Calculated properties

Q: What does r2SCAN give for PtPd₂Ta in I4/mmm?
A: The ε2^inter(0.5 eV) is 3.7, the ε2^inter(0.75 eV) is 14, the ε2^inter(1 eV) is 15, the ε2^inter(1.25 eV) is 16, the ε2^inter(1.5 eV) is 16 and the ε2^inter(2 eV) is 24.

Task: estimate the r2SCAN result for CoNi in R-3m.
Answer: ε2^inter(3 eV) 14 and ε2^inter(5 eV) 4.1

Q: What does r2SCAN give for In₄NiSc₅ in P4/mmm?
A: The ε2^inter(3 eV) is 14 and the ε2^inter(5 eV) is 10.

Task: estimate the r2SCAN result for Pd3Au4Bi in I4/mmm.
Answer: ε2^inter(3 eV) 11 and ε2^inter(5 eV) 6.0

Task: estimate the r2SCAN result for Rh5Sn3 in Pbam.
Answer: ε2^inter(0.5 eV) 42, ε2^inter(0.75 eV) 38, ε2^inter(1 eV) 54, ε2^inter(1.25 eV) 45, ε2^inter(1.5 eV) 40 and ε2^inter(2 eV) 24

Task: estimate the r2SCAN result for Mg2RhPt in P4/mmm.
Answer: ε2^inter(3 eV) 8.0 and ε2^inter(5 eV) 5.3

Task: estimate the r²SCAN+rVV10 result for Ag₃TeSe₂ in P2₁/m.
Answer: ε2^inter(3 eV) 4.8 and ε2^inter(5 eV) 8.0

Q: What does r2SCAN give for Zn₄Mg₅ in C2/m?
A: The ε2^inter(3 eV) is 6.1 and the ε2^inter(5 eV) is 1.4.

Task: estimate the r2SCAN result for V4C2P in Cmcm.
Answer: ε2^inter(0.5 eV) 92, ε2^inter(0.75 eV) 54, ε2^inter(1 eV) 47, ε2^inter(1.25 eV) 42, ε2^inter(1.5 eV) 39 and ε2^inter(2 eV) 21

Q: What does r2SCAN give for AlZnY₂ in Fm3̄m?
A: The ε2^inter(3 eV) is 17 and the ε2^inter(5 eV) is 4.2.

Q: What does r2SCAN give for CaAs₂ in Pnma?
A: The ε2^inter(3 eV) is 16 and the ε2^inter(5 eV) is 11.

Task: estimate the r2SCAN result for Sc5MgP6 in C2/m.
Answer: ε2^inter(3 eV) 11 and ε2^inter(5 eV) 9.3